[r²SCAN+rVV10] TmAgTe2 (P-3m1): energy of formation = -1.0 eV per atom
[r²SCAN+rVV10] tetragonal BaC2 (I4/mmm): net moment = 0.0 μB per atom
[r²SCAN+U] Ba2CoTi2O7 (P-42_1m) (remark: the magnetic order is undecided): net moment = 0.0 μB per atom
[HSE] KTlSe2 (I4/mcm): calculated least direct gap = 1.98 eV
[r²SCAN] BaAuPb (P-6m2): volume = 31 Å³ per atom
[DD-RSH-CAM with spin-orbit coupling] K2MgCdBr6 (P2_1/m): calculated band gap = 5.9 eV
[GGA-PBE] MgB4N4 (P-3m1): density = 3.38 g/cm³, energy above competing phases = 359 meV/atom, cohesive energy = 6.05 eV/atom
[r²SCAN] RbMnSe2 (I-4m2): net moment = 1.0 μB per atom
[r²SCAN+rVV10] CsSb2S4 (P-1): energy of formation = -0.7 eV per atom
[r²SCAN+U] K14Co8O23 (C2/m): largest atomic moment = 2.85 μB, magnetisation = 0.00 T, lead of parallel spins over the best other order = -296 meV per magnetic atom
[r²SCAN+rVV10] WTeSe (Pm): density = 9.09 g/cm³, energy above competing phases = 38 meV/atom, cohesive energy = 4.83 eV/atom
[HSE] elpasolite Cs2KGaF6: calculated least direct gap = 8.50 eV, density = 4.36 g/cm³, energy above competing phases = -29 meV/atom
[r²SCAN] USbS (P4/nmm): density = 8.77 g/cm³, energy above competing phases = -53 meV/atom, cohesive energy = 4.96 eV/atom, states at Fermi level = 0.50 per eV per atom
[r²SCAN] Cs2ReBr6 (Fm-3m): net moment = 0.0 μB per atom
[LDA] ReO3Br (Cm), compare: mixture: volume in LDA = 16.52 Å³ per atom, formation energy in LDA = -1.385 eV per atom
[r²SCAN] Sr6ThO8 (Fm-3m): energy of formation = -3.1 eV per atom
[HSE] SD-Li2PO2N: calculated least direct gap = 7.60 eV, density = 2.64 g/cm³, energy above competing phases = -7 meV/atom
[the RPA on formation and cohesion (on PBEsol's orbitals)] CsSH (I4/m): formation energy by the RPA = -0.95 eV per atom, cohesive energy by the RPA = 2.85 eV per atom [experiment: CsSH (Pm-3m): formation enthalpy = -263.2 kJ/mol, or -0.9093 eV/atom]
[r²SCAN+U] FeO2 (P21/c): energy of formation = -1.2 eV per atom
[r²SCAN] KZnGe (P6_3/mmc): largest atomic moment = 0.10 μB, magnetisation = 0.05 T, size of the spin polarisation at Fermi level = 40 %, lead of parallel spins over the best other order = 16.8 meV per magnetic atom
[r²SCAN+rVV10] NiMn2TiO6 (R3): net moment = 0.0 μB per atom
[PBEsol+DMFT at 600 K] NaPbFe2O6 (Fm-3m), double counting: following, kelvin: 600: magnetic ions' share of the states at the poorer edge of the gap by DMFT, taken as 0 if there is no gap or a wide band sets it = 0.0 %
[r²SCAN] Cs2HgSn (P3_121): energy of formation = -0.3 eV per atom
[GW (G0W0 from r²SCAN)] Na6BiH2Br (Fm-3m), start: r²SCAN: calculated band gap = 2.8 eV